First-principles data

With r²SCAN, we obtain for Co8Fe [I4/mmm, #139] a largest atomic moment of 2.95 μB, a magnetisation of 2.07 T, a size of the spin polarisation at Fermi level of 60 % and a lead of parallel spins over the best other order of 175 meV per magnetic atom.

With r²SCAN, we obtain for an antiperovskite ZnNi3C(100) slab (spin-paired calculation) a surface energy of 1.67 J/m².

With r²SCAN, we obtain for ZrSm5N6 [P63/mmc, #194] a shear modulus of 103 GPa and a Young's modulus of 258 GPa.

With r2SCAN+U+rVV10, we obtain for Mg14CuCaO16 [Pmmm, #47] a density of 3.80 g/cm³ and an energy above competing phases of 44 meV/atom.

With r²SCAN, we obtain for CdIr5NiMgB2 [P2/m, #10] a formation energy of -0.27 eV per atom.

With r²SCAN, we obtain for Ta5N6 [P6322] a calculated band gap of 0.00 eV.

With r²SCAN, we obtain for Fe3Mn2Si3 [Cmcm, #63] a formation energy of -0.33 eV per atom.

Calculations on delafossite CuAlO2 [R-3m] with DD-RSH-CAM with spin-orbit coupling yield a calculated band gap of 4.33 eV.

With r²SCAN, we obtain for ZnFe9 [Cmmm, #65] a formation energy of 0.00 eV per atom.

Calculations on Sn3AlCa4NaTe4O24 [P312, #149] with r2SCAN+rVV10 yield a volume of 12.9 Å³ per atom.

With r2SCAN+rVV10, we obtain for Mo2Re3O2N8H5 [P3m1] a magnetic moment of 0.00 μB per atom.

With r2SCAN+rVV10, we obtain for In14MnGeTe8Se16 [Cm, #8] (remark: the magnetic order is undecided) a largest atomic moment of 4.27 μB, a magnetisation of 0.04 T and a lead of parallel spins over the best other order of 0.0 meV per magnetic atom.

Calculations on AlB2-type VB2 with r²SCAN yield a shear modulus of 256 GPa and a Young's modulus of 596 GPa. Experimentally, VB2 (P6/mmm) has a Young's modulus of 510 GPa.

With r2SCAN+rVV10, we obtain for Mg2Sr2As2S [R-3m, #166] a volume of 25.5 Å³ per atom.

Calculations on double perovskite LiBa2ReO6 [Fm-3m] with r²SCAN yield a shear modulus of 49 GPa and a Young's modulus of 125 GPa.

With r²SCAN, we obtain for Ta2Sc4C5 [P2/m, #10] (remark: the magnetic order is undecided) a magnetic moment of 0.04 μB per atom.